Computed values

At the rev-vdW-DF2 level, NdOBr (space group P4/nmm) shows a calculated band gap of 0.00 eV. At the r2SCAN+SOC level, Y3Au2Ag3 (space group P-62m) shows a calculated band gap of 0.00 eV. According to HSEsol, the (101) surface of Ba5AgZn4 (space group P4/mmm) (11.8 Å film) has a calculated band gap of 0.00 eV. At the mBEEF level, Pt3CuAl6 (space group P3m1) shows a calculated band gap of 0.00 eV. According to HSE06, the (100) surface of Hg2Zn3S4Se (space group I-4m2) (5.9 Å film) has a calculated band gap of 2.26 eV. According to LAK, Ba2Zn2PBiO (space group P1) has a calculated band gap of 0.49 eV. At the HSE12 level, Sc3SiTe2 (space group C2/m) shows a calculated band gap of 0.00 eV. At the HISS level, a 2D form of CuC3NH4I (space group P-1) (1 layer) shows a calculated band gap of 2.30 eV. At the PBEsol level, AlBP2 (space group Pmn21) shows a calculated band gap of 0.38 eV. At the HSE06 level, the (110) surface of Y5PtTe4 (space group I4/mmm) (11.9 Å film) shows a calculated band gap of 0.00 eV. At the HSE06 level, the (11-20) surface of MgLa2SnO6 (space group R-3) (11.4 Å film) shows a calculated band gap of 4.34 eV. According to DD-r2SCANH, LiCN (space group Pnma) has a calculated band gap of 10.41 eV. According to LDA, the (10-11) surface of RuNi2Cu2 (space group R-3m) (8.8 Å film) has a calculated band gap of 0.00 eV. At the HSE06 level, the (11-20) surface of HgZn4SeTe4 (space group R3m) (4.3 Å film) shows a calculated band gap of 2.88 eV. At the HISS level, the (010) surface of In5P2As2Sb (space group Cm) (8.6 Å film) shows a calculated band gap of 1.89 eV. At the HISS level, Ba3MoO6 (space group C2/m) shows a calculated band gap of 3.98 eV.